When Ga5AlN6 (P31m) (-2% uniaxial strain along [11-20]) is calculated with PBE, the avg. transverse strain ε<sub>T</sub> is 0.477 %.

We ran PBE on trigonal ordered Hg<sub>0.5</sub>Zn<sub>0.5</sub>S (P3m1) (ε<sub>biax</sub> = +2% in the (11-20) plane, all other strains zero) and found that its electron band mass is 0.06 mₑ.